Simulation summary

| Formula | Space group | System | Theory | Remark | E_surf [J m-2] |
|---|---|---|---|---|---|
| CsKNa₂Te₂ (10-10) surface | P-3m1, No. 164 | 4.6 Å thin film | AM05 | doubtful: it includes the strain energy of another functional's geometry | 0.42 |
| Ba2Pd6GaAl | R-3 | (11-20) surface, 10.0 Å film | r2SCAN | doubtful: it includes the strain energy of another functional's geometry | 1.09 |